Calculated properties

| formula | system | functional | min. O-Ir interatomic distance, d_min [Å] | QTAIM (Bader) atomic charge of the O solute [e] | Voronoi volume of the oxygen solute atom [Å^3] |
|---|---|---|---|---|---|
| fcc Ir bicrystal with an asymmetric 52.2° Σ75 boundary (3 -4 0)∥(2 -11 10) and interstitial O at the boundary | site ranked 16 of 132 from the most stable by a learned potential, 0.9 solute atoms per nm² | DFT (r2SCAN) | 1.92 | -0.91 | 12.3 |